CoMn2V3(PO4)6 in P1; r2SCAN+U; incompressibility: 134 GPa
Sc3ZnN in Cmmm; r2SCAN; ε_2^inter(0.5 eV): 37; ε_2^inter(0.75 eV): 31; ε_2^inter(1 eV): 23; ε_2^inter(1.25 eV): 19; ε_2^inter(1.5 eV): 16; ε_2^inter(2 eV): 16
C7H9NO6S in P-1; r2SCAN; band gap E_g neglecting spin-orbit coupling (r2SCAN): 3.55 eV
NbFePd6 in P4/mmm; r2SCAN; cell volume per atom: 14.9 Å3/atom
C3H8ClNO4 in P21/c; r2SCAN+rVV10; electron effective mass: 1.30 mₑ
Mg2Cu2Si in C2/c; r2SCAN; distance between the nearest copper and silicon atoms: 2.37 Å; distance between the nearest magnesium and copper atoms: 2.71 Å
NaV2O4 in C2/c; r2SCAN+U; C46: -28.0 GPa
Ag2MnBr5 in Cm; r2SCAN+U+rVV10; enthalpy of formation: -0.63 eV per atom
ScCoRuP2 in I-4m2; r2SCAN; abs(C_Q) for Co: 18.3 MHz; highest zero-field quadrupole resonance frequency of the Co nuclei: 3.93 MHz; ruthenium electric field gradient (V_zz): 0.13 ×10²¹ V/m²; asymmetry parameter η of the Ru EFG tensor: 0.00; abs(C_Q) for Ru: 1.44 MHz; highest zero-field quadrupole resonance frequency of the Ru nuclei: 0.432 MHz
MnNi2PdPt in P2_1/m; r2SCAN; number of electrons in occupied 3d states per Mn atom: 5.5; band center ε_3d − E_F of occupied Mn states: -2.76 eV; number of electrons in occupied 3d states per Ni atom: 8.8; band center ε_3d − E_F of occupied Ni states: -1.96 eV; number of electrons in occupied 4d states per Pd atom: 9.3; band center ε_4d − E_F of occupied Pd states: -3.16 eV
Hf2Rh5Pt in Pbam; r2SCAN; partial DOS of Hf 5d states at E_F per eV and Hf atom: 0.34; partial DOS of Rh 4d states at E_F per eV and Rh atom: 0.60; partial DOS of Pt 5d states at E_F per eV and Pt atom: 0.31
Mg17Al11Ge in Cm; r2SCAN; cell volume per atom: 19.7 Å3/atom